{"compound": "InGaZnO4 (amorphous, low density, 5.53 g/cm³)", "system": "In atom (neighbours O at 2.13, 2.17, 2.17, 2.21 and 2.35 Å; nearest metal Zn at 3.06 Å; 2.86 Å from the defect) at interstitial H (charge +1; as a hydroxyl; nearest metals In at 2.6 Å, In at 2.6 Å, In at 2.7 Å, Ga at 2.8 Å and Ga at 2.8 Å)", "method": "HSE06 on r²SCAN geometries", "remark": "such values missed their lab check, which had only other elements; a learned potential made the glass; includes a lasting rearrangement of the glass", "¹¹⁵In C_Q [MHz]": 288, "quadrupole asymmetry parameter η": 0.50}